Simulation summary

We ran r²SCAN+rVV10 on the InP(110) surface carrying 4.1 adsorbed hydrogen atoms per nm², with no adsorbates beforehand (1.47 nm² cell) (remark: from a provisional projection) and found that its mean ICOHP of the intact P–In back bonds before modification, for surface P bonded to 1 H of the added atoms is -4.80 eV and its final-state average ICOHP of the unbroken back bonds to In of surface P atoms having 1 added H neighbors is -4.33 eV.